When strontium hafnium tin oxide (Sr2HfSnO6) in C2/m ((001)-plane biaxial strain: +2%, cell clamped out of plane) is calculated with DFT (PBE), the energy difference ΔE with respect to the unstrained lattice is 11.21 meV atom⁻¹ and the average in-plane normal stress (+ tensile, − compressive) is 6.253 GPa.

We ran DFT (PBE) on rutile TiO2 in P42/mnm (+0.75% biaxial strain in the (001) plane) and found that its energy difference ΔE with respect to the unstrained lattice is 0.970 meV atom⁻¹ and its average in-plane normal stress (+ tensile, − compressive) is 2.445 GPa.

When iron cobalt sulfide (Fe3Co3S8) in R-3m ((0001)-plane biaxial strain: +3%, cell clamped out of plane) is calculated with SevenNet-0 (machine-learned potential), the energy difference ΔE with respect to the unstrained lattice is 20.81 meV atom⁻¹ and the average in-plane normal stress (+ tensile, − compressive) is 7.095 GPa.

We ran non-SCC DFTB (tight binding) on silica (SiO2) in P6_222 (-1.2% (0001) biaxial strain) and found that its energy difference ΔE with respect to the unstrained lattice is 1.606 meV atom⁻¹ and its average in-plane normal stress (+ tensile, − compressive) is -1.645 GPa.

When SnZrSrBaO6 in F-43m (+3% [001] uniaxial strain) is calculated with PET-OMat-S (machine-learned potential), the energy difference ΔE with respect to the unstrained lattice is 8.600 meV atom⁻¹ and the uniaxial stress (tension positive) is 6.070 GPa.

When barium titanium tin oxide (Ba2TiSnO6) in Amm2 (+1.6% [100] uniaxial strain) is calculated with rigid-ion Morse (force field) (remark: doubtful), the energy difference ΔE with respect to the unstrained lattice is 1.840 meV atom⁻¹ and the uniaxial stress (tension positive) is 2.680 GPa.

We ran PET-OMat-S (machine-learned potential) on PbCdTe2 in R-3m (-0.5% biaxial strain in the (0001) plane) and found that its energy difference ΔE with respect to the unstrained lattice is 0.307 meV atom⁻¹ and its average in-plane normal stress (+ tensile, − compressive) is -0.290 GPa.

When β-silicon nitride (+0.75% (0001) biaxial strain) is calculated with PET-OMat-S (machine-learned potential), the energy difference ΔE with respect to the unstrained lattice is 1.932 meV atom⁻¹ and the average in-plane normal stress (+ tensile, − compressive) is 3.881 GPa.

When SnHf4GeSi2O16 in P-4m2 (+1.6% [001] uniaxial strain) is calculated with DFT (PBEsol), the energy difference ΔE with respect to the unstrained lattice is 2.748 meV atom⁻¹ and the uniaxial stress (tension positive) is 4.857 GPa.

We ran SevenNet-0 (machine-learned potential) on a two-dimensional structure of Mo2S3Te (under an in-plane biaxial strain of +1.5%) and found that its energy difference ΔE with respect to the unstrained lattice is 5.641 meV atom⁻¹ and its mean normal membrane stress (tension positive) is 1.900 N/m.

When Ba3SrO4 in Pm-3m (+1.5% shear strain between [110] and [001]) is calculated with DFT-LDA, the energy difference ΔE with respect to the unstrained lattice is 0.530 meV atom⁻¹ and the τ is 0.582 GPa.

We ran SevenNet-0+D3(BJ) (machine-learned potential) on cadmium indium aluminum oxide (CdInAlO4) in R3m (-1% [11-20] uniaxial strain) and found that its energy difference ΔE with respect to the unstrained lattice is 0.458 meV atom⁻¹ and its uniaxial stress (tension positive) is -1.170 GPa.

We ran DFT (PBE) on barium yttrium copper oxide (BaYCu2O5) in P4/mmm (-1.5% (001) biaxial strain) (remark: doubtful) and found that its energy difference ΔE with respect to the unstrained lattice is 6.170 meV atom⁻¹.

We ran DFT (PBEsol) on TaSiCSn in Pmm2 ((001)-plane biaxial strain: -2.4%, cell clamped out of plane) (remark: doubtful) and found that its energy difference ΔE with respect to the unstrained lattice is 17.75 meV atom⁻¹.

When B4As3Sb in Cm (-2% biaxial strain in the (001) plane) is calculated with DFT-LDA, the energy difference ΔE with respect to the unstrained lattice is 11.90 meV atom⁻¹ and the average in-plane normal stress (+ tensile, − compressive) is -6.770 GPa.

When ScBi2GaO6 in R3 (-1.5% uniaxial strain along [0001]) is calculated with MACE-MPA-0 (machine-learned potential), the energy difference ΔE with respect to the unstrained lattice is 1.206 meV atom⁻¹ and the uniaxial stress (tension positive) is -1.874 GPa.

We ran MACE-MPA-0 (machine-learned potential) on SnSiO4 in P2 (+2.4% (100) biaxial strain) and found that its energy difference ΔE with respect to the unstrained lattice is 3.278 meV atom⁻¹ and its average in-plane normal stress (+ tensile, − compressive) is 1.459 GPa.

When rhombohedral barium titanate (-1.6% (0001) biaxial strain) is calculated with optB86b-vdW+U (remark: doubtful), the energy difference ΔE with respect to the unstrained lattice is 8.785 meV atom⁻¹ and the average in-plane normal stress (+ tensile, − compressive) is -6.527 GPa.

We ran DFT (PBEsol) on LaFeO3 in Pnma (+2.25% biaxial strain in the (010) plane, other dimensions held) (remark: doubtful) and found that its energy difference ΔE with respect to the unstrained lattice is 12.65 meV atom⁻¹.

We ran SevenNet-0+D3(BJ) (machine-learned potential) on tungsten molybdenum sulfide (W3MoS8) in P-6m2 (applied [1-100]–[0001] shear of +1.5%) and found that its energy difference ΔE with respect to the unstrained lattice is 0.184 meV atom⁻¹ and its τ is 0.223 GPa.

We ran PET-MAD-S 1.6 (machine-learned potential) on InGaNAs in R3m (+1.2% biaxial strain in the (0001) plane) and found that its energy difference ΔE with respect to the unstrained lattice is 1.436 meV atom⁻¹ and its average in-plane normal stress (+ tensile, − compressive) is 1.049 GPa.

We ran rigid-ion Morse (force field) on cubic scandium oxide in Ia-3 (applied [001]–[110] shear of +2.25%) and found that its energy difference ΔE with respect to the unstrained lattice is 1.907 meV atom⁻¹ and its τ is 2.252 GPa.

We ran DFT (PBE) on NbRuB in P-62m (+3% uniaxial strain along [11-20], other dimensions held) (remark: doubtful) and found that its energy difference ΔE with respect to the unstrained lattice is 14.83 meV atom⁻¹.

We ran SevenNet-l3i5 (machine-learned potential) on Fe3CoB4 in Pm (-2.4% uniaxial strain along [010]) and found that its energy difference ΔE with respect to the unstrained lattice is 2.570 meV atom⁻¹ and its uniaxial stress (tension positive) is -4.205 GPa.